Calculated properties

Calculations on Sn2Si3C3 in Pm (+1% biaxial strain in the (100) plane, other dimensions held) with PET-MAD-S 1.6 (machine-learned potential) yield an E_strain of 1.431 meV/atom.

With AM05, we obtain for CaAg2GeS4 in I222 (+1.5% uniaxial strain along [100], other dimensions held) an E_strain of 1.476 meV/atom and a σ (uniaxial, tension positive) of 1.522 GPa.

Calculations on K2NiF4-type barium orthostannate (+1.5% shear strain between [001] and [100]) with rigid-ion Morse (force field) yield an E_strain of 0.351 meV/atom and a τ_shear of 0.458 GPa.

Calculations on PNO in I212121 (-3% biaxial strain in the (010) plane) with PET-MAD-S 1.6 (machine-learned potential) yield an E_strain of 13.60 meV/atom and a direction-averaged in-plane stress σ_ip (positive for tension) of -6.212 GPa.

Calculations on Zn3PI3 in Pm (-2.4% uniaxial strain along [100]) with LDA yield an E_strain of 3.566 meV/atom and a σ (uniaxial, tension positive) of -1.723 GPa.

With r²SCAN, we obtain for KInCl3 in R3 (-1% biaxial strain in the (0001) plane) an E_strain of 0.400 meV/atom and a direction-averaged in-plane stress σ_ip (positive for tension) of -0.214 GPa.

Calculations on zinc oxide (-3% biaxial strain in the (10-10) plane) with GGA-PBEsol yield an E_strain of 11.85 meV/atom and a direction-averaged in-plane stress σ_ip (positive for tension) of -5.258 GPa.

With r²SCAN, we obtain for InSc2N3 in Immm (+3% uniaxial strain along [100], other dimensions held) an E_strain of 12.38 meV/atom and a σ (uniaxial, tension positive) of 11.22 GPa.

With GGA-PBEsol, we obtain for HgMg3S4 in P-43m (+1% biaxial strain in the (110) plane) an E_strain of 1.236 meV/atom and a direction-averaged in-plane stress σ_ip (positive for tension) of 0.893 GPa.

With r2SCAN+D3(BJ), we obtain for zirconium disulfide in P63mc (-4.5% biaxial strain in the (0001) plane) an E_strain of 53.54 meV/atom and a direction-averaged in-plane stress σ_ip (positive for tension) of -8.838 GPa.

Calculations on NaAlSe2 in C2/c (+1.6% biaxial strain in the (001) plane, other dimensions held) with r²SCAN yield an E_strain of 1.515 meV/atom and a direction-averaged in-plane stress σ_ip (positive for tension) of 0.571 GPa.

With optPBE-vdW, we obtain for ThNF in R-3m (+2.25% biaxial strain in the (0001) plane) an E_strain of 11.84 meV/atom and a direction-averaged in-plane stress σ_ip (positive for tension) of 5.258 GPa.